Calculations on La2MgNiO6 (P21/c) with GGA-PBE yield a ρ of 6.44 g/cm³, an E_compound − E_competing phases of -44 meV/atom and an atomisation energy per atom of 5.86 eV atom⁻¹. With r²SCAN, we obtain for cubic WN (Fm-3m) a ρ of 16.16 g/cm³, an E_compound − E_competing phases of 786 meV/atom, an atomisation energy per atom of 6.07 eV atom⁻¹ and a density of states at the Fermi level of 0.65 per eV per atom. As measured, WN (hexagonal, P-6m2) has a density of 15940 kg/m³, or 15.94 g/cm³.